First-principles data

| crystal | space group | case | method | remark | surface energy γ [J/m2] |
|---|---|---|---|---|---|
| HfZrO4 (100) | I-4m2 | t_film = 6.0 Å | GGA-PBEsol | doubtful: it includes the strain energy of another functional's geometry | 1.04 |
| InCuNi (11-20) | P3m1 | t_film = 6.3 Å | LDA | - | 1.35 |
| zinc blende boron phosphide (110) | - | t_film = 19.2 Å | PET-OMAD-S (machine-learned potential) | - | 2.24 |
| Cr2PAs (100) | Pmn21 | t_film = 4.7 Å | PW91 | doubtful: it includes the strain energy of another functional's geometry | 1.66 |
| AuMg3 (0001) | P63/mmc | t_film = 4.2 Å | EAM (force field) | - | 0.44 |
| WC-type VN | P-6m2 | (11-20) surface, 6.8 Å film | MACE-MPA-0 (machine-learned potential) | - | 2.11 |
| ReNbSi (10-10) | P-62m | t_film = 17.7 Å | CHGNet 0.3.0 (machine-learned potential) | - | 1.30 |
| Al3GaN4 (100) | Pmn21 | t_film = 6.3 Å | GGA-PBEsol | - | 2.26 |
| CoRuGeSi (001) | P21 | t_film = 14.1 Å | LDA | doubtful: it includes the strain energy of another functional's geometry | 2.33 |
| GaAu (001) | Pnma | t_film = 9.7 Å | GGA-PBE | - | 0.79 |
| Al3PAs2 (11-20) | P3m1 | t_film = 10.0 Å | PET-OMat-S (machine-learned potential) | - | 0.75 |
| HfO2 | P42/nmc | (100) surface, 7.1 Å film | r²SCAN | - | 1.26 |
| B20 chromium monosilicide (001) | - | t_film = 6.8 Å | GGA-PBEsol | doubtful | 2.48 |
| VHfO4 (010) | Cmmm | t_film = 10.0 Å | GGA-PBE | doubtful | 0.62 |
| AlMoSi (0001) | P3212 | t_film = 4.4 Å | r²SCAN | doubtful: it includes the strain energy of another functional's geometry | 2.02 |
| NiPdGe (11-20) | P3m1 | t_film = 8.1 Å | PET-OMat-S (machine-learned potential) | - | 1.03 |